{"compound": "surface-hydroxylated m-HfO2(-111) (2.3 OH_t and 2.3 OH_br per nm²)", "system": "surface O atom (bonded to Hf, and to W of the adsorbate; accepting an H bond from O; level with the adsorbate-free surface's top heavy atom) beside the adsorbed product of the step O-H* + W(NtBu)2(NMe2)2 → O-W(NtBu)2(NMe2)* + HNMe2, coverage = 0.76/nm2", "method": "r²SCAN+rVV10", "remark": "the product may have lower forms", "d_O-Hf [Å]": 2.07, "surface–adsorbate O–W bond length [Å]": 1.86, "H···A contact length of the accepted hydrogen bond (D = O) [Å]": 1.91}